pirquitasite (Ag2ZnSnS4) in I-4, tetragonal by r2SCAN+D3(BJ)-ATM → energy of formation -0.55 eV/atom
Sn3Ge2Si9 in R3m, rhombohedral by PET-OMat-S (machine-learned potential) → energy of formation 0.12 eV/atom
InAlSb2 in R3m, rhombohedral by PET-MAD-S 1.6+D3(BJ) (machine-learned potential) → energy of formation -0.20 eV/atom
La2NiSiTe6 in P4/mmm, tetragonal by DFT-PBEsol → energy of formation -0.54 eV/atom
WMoSe4 in P21/m by PBE+D3(BJ) → energy of formation -0.50 eV/atom
Sr2ZrSnO6 in I4/m by DFT-r2SCAN → energy of formation -3.09 eV/atom
ZrSiO4 in P-4m2, tetragonal by DFT-PBE (remark: doubtful: it includes the strain energy of another functional's geometry) → energy of formation -2.50 eV/atom; vs observed: ZrSiO4 (phase not stated): formation enthalpy -3.5125 eV/atom (298 K)
Cs4PtPdF12 in R-3m, rhombohedral by SCAN (remark: doubtful: it includes the strain energy of another functional's geometry) → energy of formation -2.40 eV/atom
In3Ga4AlSb8 in Pm, monoclinic by r2SCAN+rVV10 → energy of formation -0.19 eV/atom
SrBaMn2O5 in Pmmm, orthorhombic by DFT-PBE (remark: doubtful: it includes the strain energy of another functional's geometry) → energy of formation -2.21 eV/atom
Mn2CoAuP2 in Pmn2_1, orthorhombic by DFT-PBE (remark: doubtful) → energy of formation -0.13 eV/atom
MgAl4SnN6 in Cm, monoclinic by DFT-PBEsol → energy of formation -1.15 eV/atom
ScLuAl2O6 in P2_1/c, monoclinic by DFT-r2SCAN → energy of formation -3.40 eV/atom
WN2 in P6_3/mmc, hexagonal by MACE-MPA-0 (machine-learned potential) → energy of formation -0.43 eV/atom
La2TiVO6 in P4/mmm, tetragonal by DFT-r2SCAN (remark: doubtful: it includes the strain energy of another functional's geometry) → energy of formation -3.42 eV/atom
Zr3NbO8 in Amm2, orthorhombic by SevenNet-l3i5 (machine-learned potential) → energy of formation -3.03 eV/atom